DFT results

According to r2SCAN, NaAgSe (P4/nmm, no. 129) ((001) biaxial strain, ε_∥ = +1.5%, ε_⊥ = 0) has an energy relative to the unstrained cell of 2.551 meV/atom and a mean in-plane stress, positive in tension of 1.154 GPa.

At the SevenNet-0 (machine-learned potential) level, W2MoGeSi5 (Cm, no. 8) (under uniaxial strain of +3% in the [001] direction) shows an energy relative to the unstrained cell of 5.225 meV/atom and a uniaxial stress, positive in tension of 3.929 GPa.